Simulation summary

Mn4 Nb7 Pd2 (C2/m), double counting: fixed, bands: r2scan, kelvin: 600
functional: r2SCAN+DMFT at 600 K with a fixed double counting
magnetic ions' share of the states at the poorer edge of the gap by DMFT, taken as 0 if there is no gap or a wide band sets it: 0.00 %

CaFeAlGe2 (P3m1)
functional: r²SCAN
bulk modulus: 63 GPa

In2V3Mo6S18 (P-1)
functional: r²SCAN
volume: 21.8 Å³/atom

Nb2V9SiB6 (P4/mcc), (101) surface
functional: r²SCAN
surface energy: 3.48 J/m2